Calculated properties

crystal; system; method; remark; PL FWHM (0 K, hole capture, initial charge -5) [eV]
ferroelectric orthorhombic HfO2; tungsten at the hafnium position (W_Hf), net spin 0 μB at charge -4 and 1 μB at charge -5; hybrid DFT (HSE06); "one charge is never the lowest (negative U); an unsure charge correction; such values missed their lab check"; 0.49